Calculated properties

Within r2SCAN+rVV10, a (010)-oriented surface of K2Ag2SnTe4 (Fmm2, no. 42) is found to have an ionization energy of 3.71 eV.

A (111)-oriented surface of Ca2NbO4 (Pbam, no. 55) was studied in r2SCAN+rVV10, where its ionization energy equals 2.49 eV.

Within DFT-r2SCAN, the (100) surface of V3Si2O8 (P21/c) is found to have an ionization energy of 4.90 eV.

Within DFT-r2SCAN, a (110)-oriented surface of chalcopyrite ZnSiAs2 is found to have an ionization energy of 5.37 eV.

Within DFT-r2SCAN, the (11-20) surface of ZnAlPSe (R3m) is found to have an ionization energy of 5.98 eV.

A (110)-oriented surface of BaSrZnWO6 (F-43m, no. 216) was studied in DFT-r2SCAN, where its ionization energy equals 5.88 eV.

Within DFT-r2SCAN, a (10-12)-oriented surface of LaAlTeO6 (P-31c, no. 163) is found to have an ionization energy of 6.55 eV.

Within DFT-r2SCAN, the (100) surface of Na3B5O8S (P21/c) is found to have an ionization energy of 4.59 eV.

Within DFT-r2SCAN, the (001) surface of KTiTaO5 (Pnma) is found to have an ionization energy of 6.21 eV.

Within DFT-r2SCAN, a (110)-oriented surface of orthorhombic ZnSiN2 (Pna2_1, no. 33) is found to have an ionization energy of 5.03 eV.

Within DFT-r2SCAN, a (120)-oriented surface of Cu8Ga7AsO16 (C2/m, no. 12) is found to have an ionization energy of 4.80 eV.

Within DFT-r2SCAN, a (0001)-oriented surface of MgSiTeO6 (P-31c, no. 163) is found to have an ionization energy of 6.60 eV.

Within DFT-r2SCAN, a (100)-oriented surface of GdPdBi (F-43m, no. 216) is found to have an ionization energy of 3.64 eV.

Within DFT-r2SCAN, the (110) surface of Na2PO3 (C2/m) is found to have an ionization energy of 5.20 eV.

Within DFT-r2SCAN, a (110)-oriented surface of ZrSi2O6 (C2/c, no. 15) is found to have an ionization energy of 7.16 eV.

Within DFT-r2SCAN, the (110) surface of GaSiO3 (I41/a) is found to have an ionization energy of 5.67 eV.